Simulation summary

ligand redistribution HfI₄(g) + SiH₂Cl₂(g) → HfHI₃(g) + SiHCl₂I(g); transition-state theory with Eckart tunneling on ωB97M-V//ωB97X-D3(BJ) (remark: not checked against measurements); log10 of the reaction probability per collision (100 °C, high-pressure limit): -19.8; log10 of the reaction probability per collision (200 °C, high-pressure limit): -16.8; log10 of the reaction probability per collision (300 °C, high-pressure limit): -14.8; log10 of the reaction probability per collision (400 °C, high-pressure limit): -13.4
gas-phase ligand exchange Mo((CH3)3CN)2Cl2 + Si2H6 → MoH((CH3)3CN)2Cl + SiH3SiH2Cl; transition-state theory with Eckart tunneling on ωB97M-V//ωB97X-D3(BJ) (remark: not checked against measurements); log10 of the reaction probability per collision (100 °C, high-pressure limit): -17.3; log10 of the reaction probability per collision (200 °C, high-pressure limit): -14.9; log10 of the reaction probability per collision (300 °C, high-pressure limit): -13.4; log10 of the reaction probability per collision (400 °C, high-pressure limit): -12.2
gas-phase formation of Mo(SiCl₃)Cl₃ and SiCl₄ from MoCl₄ and Si₂Cl₆ by silylation; transition-state theory with Eckart tunneling on ωB97M-V//ωB97X-D3(BJ) (remark: not checked against measurements); log10 of the reaction probability per collision (100 °C, high-pressure limit): -31.4; log10 of the reaction probability per collision (200 °C, high-pressure limit): -26.0; log10 of the reaction probability per collision (300 °C, high-pressure limit): -22.5; log10 of the reaction probability per collision (400 °C, high-pressure limit): -20.0
gas-phase ligand exchange Ir(cod)Cp + AlH3 → IrH(cod) + AlH2Cp, cod: 1,5-cyclooctadiene; transition-state theory with Eckart tunneling on ωB97M-V//ωB97X-D3(BJ) (remark: not checked against measurements; in ωB97M-V at 300 °C it's limited by the products' separation, so only an upper bound; one step's saddle wasn't found in DFT); log10 of the reaction probability per collision (100 °C, high-pressure limit): -19.1; log10 of the reaction probability per collision (200 °C, high-pressure limit): -14.5; log10 of the reaction probability per collision (300 °C, high-pressure limit): -11.6; log10 of the reaction probability per collision (400 °C, high-pressure limit): -9.5
protonolysis reaction Ta(NH₂)I₄(g) + NH₃(g) → Ta(NH₂)₂I₃(g) + HI(g); transition-state theory with Eckart tunneling on ωB97M-V//ωB97X-D3(BJ) (remark: this method missed its lab check on rates); log10 of the reaction probability per collision (100 °C, high-pressure limit): -7.3; log10 of the reaction probability per collision (200 °C, high-pressure limit): -6.7; log10 of the reaction probability per collision (300 °C, high-pressure limit): -6.3; log10 of the reaction probability per collision (400 °C, high-pressure limit): -5.9
ligand redistribution NbCl₅(g) + GeH₄(g) → NbHCl₄(g) + GeH₃Cl(g); transition-state theory with Eckart tunneling on ωB97M-V//ωB97X-D3(BJ) (remark: not checked against measurements); log10 of the reaction probability per collision (100 °C, high-pressure limit): -15.8; log10 of the reaction probability per collision (200 °C, high-pressure limit): -13.2; log10 of the reaction probability per collision (300 °C, high-pressure limit): -11.5; log10 of the reaction probability per collision (400 °C, high-pressure limit): -10.3
the gas-phase oxidative addition Ru(CH2CHCH2)2 + CH3OH → RuH(CH2CHCH2)2(CH3O); transition-state theory with Eckart tunneling on ωB97M-V//ωB97X-D3(BJ) (remark: this method missed its lab check on rates; may be far slower at low pressure); log10 of the reaction probability per collision (100 °C, high-pressure limit): -9.8; log10 of the reaction probability per collision (200 °C, high-pressure limit): -8.9; log10 of the reaction probability per collision (300 °C, high-pressure limit): -8.3; log10 of the reaction probability per collision (400 °C, high-pressure limit): -7.8
gas-phase protonolysis Al(CH₃CH(CH₃)O)(CH₃O)(CH₃) + CH₃OH → Al(CH₃CH(CH₃)O)(CH₃O)₂ + CH₄; transition-state theory with Eckart tunneling on ωB97M-V//ωB97X-D3(BJ) (remark: this method missed its lab check on rates; overstated, as the saddle lies below the reactants); log10 of the reaction probability per collision (100 °C, high-pressure limit): -4.3; log10 of the reaction probability per collision (200 °C, high-pressure limit): -4.6; log10 of the reaction probability per collision (300 °C, high-pressure limit): -4.8; log10 of the reaction probability per collision (400 °C, high-pressure limit): -4.9
the gas-phase protolysis WO(OH)2Cl2 + H2O → WO(OH)3Cl + HCl; transition-state theory with Eckart tunneling on ωB97M-V//ωB97X-D3(BJ) (remark: this method missed its lab check on rates); log10 of the reaction probability per collision (100 °C, high-pressure limit): -5.2; log10 of the reaction probability per collision (200 °C, high-pressure limit): -5.1; log10 of the reaction probability per collision (300 °C, high-pressure limit): -5.0; log10 of the reaction probability per collision (400 °C, high-pressure limit): -4.9
the gas-phase ligand exchange PtF6 + SiH3N(CH3)2 → Pt(N(CH3)2)F5 + SiH3F; transition-state theory with Eckart tunneling on ωB97M-V//ωB97X-D3(BJ) (remark: not checked against measurements; in ωB97M-V at 300 °C it's limited by collisions, so only an upper bound; one step's saddle wasn't found in DFT; needs a change of spin, so may be far slower; overstated, as the saddle lies below the reactants; a path in another spin may be far faster; strong spin-orbit coupling is left out); log10 of the reaction probability per collision (100 °C, triplet path, high-pressure limit): 0.0; log10 of the reaction probability per collision (200 °C, triplet path, high-pressure limit): 0.0; log10 of the reaction probability per collision (300 °C, triplet path, high-pressure limit): 0.0; log10 of the reaction probability per collision (400 °C, triplet path, high-pressure limit): 0.0
gas-phase protolysis MoO2(acac)2 + HN(CH3)2 → MoO2(N(CH3)2)(acac) + Hacac, Hacac: acetylacetone (enol), acac: acetylacetonate; transition-state theory with Eckart tunneling on ωB97M-V//ωB97X-D3(BJ) (remark: this method missed its lab check on rates); log10 of the reaction probability per collision (100 °C, high-pressure limit): -7.8; log10 of the reaction probability per collision (200 °C, high-pressure limit): -7.5; log10 of the reaction probability per collision (300 °C, high-pressure limit): -7.2; log10 of the reaction probability per collision (400 °C, high-pressure limit): -7.0
gas-phase protolysis MoHCp2(OH) + H2O → MoCp2(OH)2 + H2; transition-state theory with Eckart tunneling on ωB97M-V//ωB97X-D3(BJ) (remark: this method missed its lab check on rates); log10 of the reaction probability per collision (100 °C, high-pressure limit): -30.6; log10 of the reaction probability per collision (200 °C, high-pressure limit): -25.1; log10 of the reaction probability per collision (300 °C, high-pressure limit): -21.4; log10 of the reaction probability per collision (400 °C, high-pressure limit): -18.8
vapor-phase reaction between the acetylacetonato complex Cu(acac) and NH₃ yielding CuH(acac)(NH₂), acac: acetylacetonate; transition-state theory with Eckart tunneling on ωB97M-V//ωB97X-D3(BJ) (remark: this method missed its lab check on rates; needs a change of spin, so may be far slower; may be far slower at low pressure; a path in another spin may be far faster); log10 of the reaction probability per collision (100 °C, triplet path, high-pressure limit): -38.9; log10 of the reaction probability per collision (200 °C, triplet path, high-pressure limit): -31.5; log10 of the reaction probability per collision (300 °C, triplet path, high-pressure limit): -26.6; log10 of the reaction probability per collision (400 °C, triplet path, high-pressure limit): -23.1
the gas-phase abstraction B(CH3)3 + CH3 → B(CH2)(CH3)2 + CH4; transition-state theory with Eckart tunneling on ωB97M-V//ωB97X-D3(BJ); log10 of the reaction probability per collision (100 °C, high-pressure limit): -8.7; log10 of the reaction probability per collision (200 °C, high-pressure limit): -7.7; log10 of the reaction probability per collision (300 °C, high-pressure limit): -7.0; log10 of the reaction probability per collision (400 °C, high-pressure limit): -6.5
the gas-phase protolysis Al(CH3CH(CH3)O)(CH3)2 + CH3CH2OH → Al(CH3CH(CH3)O)(CH3CH2O)(CH3) + CH4; transition-state theory with Eckart tunneling on ωB97M-V//ωB97X-D3(BJ) (remark: this method missed its lab check on rates; overstated, as the saddle lies below the reactants); log10 of the reaction probability per collision (100 °C, high-pressure limit): -4.8; log10 of the reaction probability per collision (200 °C, high-pressure limit): -5.2; log10 of the reaction probability per collision (300 °C, high-pressure limit): -5.5; log10 of the reaction probability per collision (400 °C, high-pressure limit): -5.6
protonolysis reaction SiH₃N(CH₃)₂(g) + PH₃(g) → CH₃N(CH₃)SiH₂PH₂(g) + H₂(g); transition-state theory with Eckart tunneling on ωB97M-V//ωB97X-D3(BJ) (remark: this method missed its lab check on rates); log10 of the reaction probability per collision (100 °C, high-pressure limit): -35.7; log10 of the reaction probability per collision (200 °C, high-pressure limit): -29.4; log10 of the reaction probability per collision (300 °C, high-pressure limit): -25.2; log10 of the reaction probability per collision (400 °C, high-pressure limit): -22.2